Simulation summary

Task: estimate the HSE06 result for N_P (site 3 of 3) in ordered GaP0.875As0.125 (#146) (substitution level 1/14).
Answer: calculated widest DOS gap near the Fermi level EF 0.642 eV and calculated energy gap between occupied and unoccupied states 0.642 eV

Task: estimate the vdW-DF3-opt2 result for the (10-10) surface of Cs3ClBr2 (P-3m1) (8.7 Å film).
Answer: calculated direct band gap 2.814 eV

Q: What does HSEsol give for Mg2Cd4Se2S3Te (Cm) (remark: doubtful: it includes the strain energy of another functional's geometry)?
A: The energy of mixing ΔE_mix (reference states: Mg2Cd4Se5Te and Mg2Cd4S5Te, both in space group Cm) is -1.530 meV/atom.

Q: What does r2SCAN give for the (100) surface plane of Pd8 Sb1 Se2 (#12) (t_film = 13.9 Å)?
A: The surface energy is 0.59 J/m^2.

Task: estimate the HISS result for the (10-10) surface plane of Cu1 In3 La3 Pt2 (#189) (t_film = 13.3 Å).
Answer: workfunction 2.74 eV

Task: estimate the HSE06 result for neutral C_i in Al10 Cu2 Mo1 W3 (#123) (32-atom host supercell).
Answer: DOS near EF (about ±0.4 eV) 0.158 states/eV per atom

Task: estimate the SG4 result for Mg_Bi in Bi1 Ti6 Zn1 (#200) (substitution level 1/4) (remark: doubtful: the average over energy may be far from the value at the Fermi level itself, and can even change the other way).
Answer: DOS near EF (about ±0.4 eV) 1.412 states/eV per atom

Q: What does LDA give for a neutral In vacancy (next to 4 As) in In4Ga2PAs5 (C2) (36-atom cell, from the pure elements) (remark: doubtful: it includes the strain energy of another functional's geometry)?
A: The formation enthalpy is 3.38 eV.

Q: What does GFN1-xTB (tight binding) give for ordered Zr0.25Ti0.75N (#47)?
A: The mean atomic volume is 9.4 A^3/atom.

Q: What does N12 give for the (010) surface plane of Rh5 Sn1 (#65) (t_film = 5.8 Å)?
A: The DOS near EF (about ±0.2 eV) is 1.546 states/eV per atom.

Q: What does r2SCAN give for the (100) surface plane of Fe1 Ta6 V1 (#139) (t_film = 4.5 Å)?
A: The surface energy is 2.63 J/m^2.

Task: estimate the r2SCAN result for neutral H_i in Hf3 Nb1 V8 (#8) (36-atom host supercell) (remark: doubtful: the cells may differ in a second way, such as a distortion that only some of them made, so their differences needn't come from the stated change).
Answer: DOS near EF (about ±0.4 eV) 1.504 states/eV per atom

Task: estimate the PBEsol+DMFT result for Co_Zn in zinc-blende ZnS (#216) (6.25% Co doping).
Answer: maximum long-time d-shell magnetic moment in the paramagnetic phase 2.815 μB and largest instantaneous d-electron local moment 2.854 μB

Q: What does r2SCAN+rVV10 give for P substituting for O in LiH2OCl (Pmma) (1 in 8)?
A: The total spin magnetic moment of the cell is 1 μB and the highest spin moment of any atom is 0.124 μB.

Task: estimate the HSE06 result for Bi1 O6 Sc1 Sr2 (#14).
Answer: heat of formation -2.49 eV atom⁻¹

Q: What does r2SCAN give for the (110) surface plane of As2 In3 Sb1 (#36) (t_film = 8.6 Å)?
A: The IP is 5.17 eV.

Task: estimate the r2SCAN result for Lu1 S3 Y1 (#63).
Answer: calculated direct band gap 1.493 eV

Q: What does HSE06 give for ZrTi2Pt9 (P4/mmm) (remark: doubtful: the average over energy may be far from the value at the Fermi level itself, and can even change the other way)?
A: The DOS near EF (about ±0.4 eV) is 0.286 states/eV per atom.

Task: estimate the HSE06 result for the (100) surface of Cd5S2Se3 (C2) (14.2 Å film).
Answer: surface energy 0.68 J/m^2

Q: What does PBEsol give for Al3 Ga1 N2 P2 (#156)?
A: The elastic modulus C44 is 42.66 GPa, the polycrystalline Poisson's ratio ν (Hill average) is 0.304, the HV (empirical estimate) is 7.766 GPa, the polycrystalline longitudinal elastic wave velocity vl is 7.475 km/s, the transverse sound velocity vt of the polycrystalline aggregate is 3.965 km/s and the Debye temperature from elastic constants is 531.8 K.

Q: What does rVV10 give for the (100) surface of MgPbSe2 (C2/m) (10.1 Å film)?
A: The CBM depth below vacuum is 4.08 eV.

Q: What does r2SCAN+D3(BJ) give for the (001) surface plane of Li2 N5 Ta3 (#12) (t_film = 9.6 Å)?
A: The workfunction is 3.03 eV.

Q: What does vdW-DF-cx give for the (11-20) surface of GaAl4AsSb4 (R3m) (4.3 Å film)?
A: The IP is 5.29 eV.

Task: estimate the r2SCAN result for Co5Pt3Ge4 (Pm) (remark: doubtful: the cell and its end members may not have kept one structure).
Answer: energy of mixing ΔE_mix (reference states: Co2Ge and Pt2Ge, both in space group Pnma) -1.195 meV/atom

Q: What does PET-OMat-S (machine-learned potential) give for CsRb4I5 (R-3m)?
A: The elastic modulus C44 is 6.72 GPa, the polycrystalline Poisson's ratio ν (Hill average) is 0.286, the polycrystalline longitudinal elastic wave velocity vl is 2.084 km/s, the transverse sound velocity vt of the polycrystalline aggregate is 1.140 km/s and the Debye temperature from elastic constants is 100.1 K.

Task: estimate the r2SCAN+rVV10 result for Co_Li in Cs1 Hg1 Li1 Se2 (#119) (substitution level 1/5) (remark: doubtful: the run may have ended in a false, metastable or unconverged electronic or spin state).
Answer: ΔE_sub 3.31 eV

Task: estimate the HSE06 result for W_Pt in Pt1 Te1 (#166) (substitution level 1/14) (remark: doubtful: it includes the strain energy of another functional's geometry).
Answer: ΔE_sub 2.13 eV

Task: estimate the PET-OMat-S+D3(BJ) (machine-learned potential) result for neutral N_i in ordered Ga0.4Al0.6N (#160) (pure-element reservoirs, 40-atom supercell).
Answer: formation enthalpy 4.47 eV

Task: estimate the PBEsol result for neutral V_Zr (next to 1 Hf, 12 Zn and 3 Zr) in ordered Hf0.25Zr0.75Zn2 (#156) (36-atom host supercell).
Answer: DOS near EF (about ±0.4 eV) 0.853 states/eV per atom

Q: What does PBEsol give for Mg2 Pd9 W1 (#123)?
A: The DOS near EF (about ±0.4 eV) is 0.677 states/eV per atom.

Task: estimate the r2SCAN+SOC result for Y_La in La1 P1 Rh1 (#109) (substitution level 1/10).
Answer: DOS near EF (about ±0.4 eV) 0.534 states/eV per atom

Q: What does PBEsol+DMFT give for the (100) surface of RbCuFCl2 (I4/mcm) (7.3 Å film)?
A: The maximum long-time d-shell magnetic moment in the paramagnetic phase is 0.887 μB and the largest instantaneous d-electron local moment is 0.950 μB.